Calculated properties

amorphous SiO₂ surface bearing 4.1 OH groups per nm², reaction O-H* + Ru(EtCp)2 → O-Ru(EtCp)* + EtCpH (Ru(EtCp)2 = bis(ethylcyclopentadienyl)ruthenium) at a full inhibitor layer of (3-aminopropyl)triethoxysilane (bound by APTES + H* → SiC7H18NO2* + C2H6O; 1.4 per nm²), less one molecule per cell,, 1.45 nm² surface unit cell; optB88-vdW//r2SCAN+rVV10 (remark: not checked against measurements; one patch of a glass that a learned potential made; the slab has a lower form); transition-state level, with the zero of energy at the separated reactants: 0.81 eV; energy barrier with respect to the adsorbed state: 2.30 eV; reaction energy before product desorption, relative to the separated reactants: -0.14 eV; reaction energy from the separated reactants to the separated products: 1.50 eV
clean (110) facet of W, reaction Mo(PhEt)2 → C16H19Mo* + H* (by C-H scission; Mo(PhEt)2 = bis(ethylbenzene)molybdenum) at a full inhibitor layer of ethanol (bound by EtOH → C2H5O* + ½ H2; 6.7 per nm²), less one molecule per cell,, 1.48 nm² surface unit cell; r2SCAN+rVV10 (remark: not checked against measurements; an unconfirmed saddle; the inhibitors move aside, over an unknown barrier; the reference layer relaxed to a lower form); transition-state level, with the zero of energy at the separated reactants: 0.92 eV; energy barrier with respect to the adsorbed state: 1.44 eV; ΔE_TS, inhibited minus uninhibited surface, each at its best site: 4.83 eV
clean (0001) facet of Ru, reaction [CH3O3S]* + Ru(EtCp)2 → EtCp* + [CH3O3S]Ru(EtCp)* (Ru(EtCp)2 = bis(ethylcyclopentadienyl)ruthenium) at a full inhibitor layer of methanesulfonic acid (bound by MeSO3H → CH3SO3* + ½ H2; 5.7 per nm²), less one molecule per cell,, 1.57 nm² surface unit cell; optB88-vdW//r2SCAN+rVV10 (remark: not checked against measurements; from a constrained structure, not a true saddle); transition-state level, with the zero of energy at the separated reactants: 6.00 eV; energy barrier with respect to the adsorbed state: 7.02 eV
a-Si₃N₄ with 4.3 NH₂/nm² and 4.3 NH/nm², reaction [CH3O3S]* + Ru(EtCp)2 → EtCp* + [CH3O3S]Ru(EtCp) (Ru(EtCp)2 = bis(ethylcyclopentadienyl)ruthenium) at a full inhibitor layer of methanesulfonic acid (bound by MeSO3H + NH2* → CH3SO3* + NH3; 3.4 per nm²), less one molecule per cell,, 1.16 nm² surface unit cell; optB88-vdW//r2SCAN+rVV10 (remark: not checked against measurements; from a constrained structure, not a true saddle; its edge-sharing tetrahedra may be unusually reactive; one patch of a glass that a learned potential made; the slab has a lower form); transition-state level, with the zero of energy at the separated reactants: 4.13 eV; energy barrier with respect to the adsorbed state: 5.25 eV
amorphous HfO₂ surface bearing 6.7 OH groups per nm², reaction Hf(NEtMe)4 → HfC12H32N4(H)* (in which the surface's O-H bond parts, with what it took from the surface in brackets; Hf(NEtMe)4 = tetrakis(ethylmethylamido)hafnium) at a full inhibitor layer of bis(dimethylamino)dimethylsilane (bound by SiMe2(NMe2)2 + H* → SiC4H12N* + C2H7N; 1.7 per nm²), less one molecule per cell,, 1.19 nm² surface unit cell; ωB97M-V//r2SCAN+rVV10 (remark: not checked against measurements; one patch of a glass that a learned potential made); transition-state level, with the zero of energy at the separated reactants: -1.48 eV; ΔE_TS, inhibited minus uninhibited surface, each at its best site: 0.17 eV
O-bound (ethylcyclopentadienyl)ruthenium fragment from the reaction of (EtCp)2Ru with surface O-H (byproduct EtCpH) on amorphous Al₂O₃ having 7.2 OH per nm², reaction Ru(EtCp)* + H2 → RuH* + EtCpH, 1.11 nm² surface unit cell; rev-vdW-DF2//r2SCAN+rVV10 (remark: not checked against measurements; a lower path may exist; a structure isn't fully relaxed; one patch of a glass that a learned potential made; the reference surface relaxed to a lower form; the slab has a lower form); transition-state level, with the zero of energy at the separated reactants: 1.09 eV